| Crystal | Symmetry | Theory | Remark | Result |
|---|---|---|---|---|
| reznitskyite (CaMgVO4F) | - | r2SCAN meta-GGA | elastically unstable | elastic constant C46 24.3 GPa |
| intermetallic RuPt4 | I4/m | r2SCAN meta-GGA | - | magnetic moment on the ruthenium atom 0.49 μB; magnetic moment on the platinum atom 0.06 μB |